Computed values

At the HSE06 level, the (100) surface of Mg2SnSiAs4 (space group I-4) (9.0 Å film) shows a theoretical E_g^dir of 1.527 eV.
At the HSE12s level, the (110) surface of YMoN3 (space group Pmc21) (12.1 Å film) shows a theoretical E_g^dir of 2.349 eV.
According to HSE06, the (11-20) face of InGa4P2Sb3 (space group R3m) (8.4 Å thick) has a theoretical E_g^dir of 1.658 eV.
At the PBEsol level, the (11-20) face of Pb3Sn2Se4Te (space group R3m) (8.6 Å thick) shows a theoretical E_g^dir of 0.773 eV.
According to HSE06, the (110) face of rutile MgF2 (space group P42/mnm) (16.4 Å thick) has a theoretical E_g^dir of 8.260 eV. Measurements on bulk MgF2 (P42/mnm) find a band gap of 12.2 eV.
At the PBEsol level, the (100) face of GaTaO4 (space group C2/m) (6.0 Å thick) shows a theoretical E_g^dir of 1.644 eV.
At the HSE06 level, the (010) surface of BaCaCdAsBi (space group Cmc21) (9.3 Å film) shows a theoretical E_g^dir of 0.474 eV.
According to HISS, the (0001) surface of Ba3RuN3 (space group P63/m) (10.9 Å film) (remark: doubtful: the gap is so narrow that the bands may be crossed or inverted) has a theoretical E_g^dir of 0.058 eV.
At the PBEsol level, the (100) surface of InAl4PSb4 (space group I-4) (14.4 Å film) shows a theoretical E_g^dir of 0.625 eV.
At the r²SCAN+D3(BJ) level, a 2D sheet of TiMo4S8Se2 (space group Cm) (number of layers: 1) (remark: doubtful: the gap is so narrow that the bands may be crossed or inverted) shows a theoretical E_g^dir of 0.174 eV.
At the PBEsol level, the (110) surface of Pb5Se4Te (space group I4/mmm) (12.4 Å film) shows a theoretical E_g^dir of 0.731 eV.
According to TPSS, the (11-20) surface of NaF3 (space group R-3m) (7.4 Å film) has a theoretical E_g^dir of 2.433 eV.